compound; functional; remark; thermodynamic energy threshold E_thr at 0 K [eV]
the gas-phase ion-pair formation e⁻ + Mo(CO)3(PF3) → Mo(CO)3⁺ + PF3⁻ + e⁻; ωB97M-V//ωB97X-D3(BJ); "not checked against measurements; far from the other functionals"; 9.48
the gas-phase dissociative ionization e⁻ + Al(nPr)Cl → AlCl + nPr⁺ (rearranged) + 2 e⁻; PBE0-D3(BJ)//ωB97X-D3(BJ); not checked against measurements; 8.57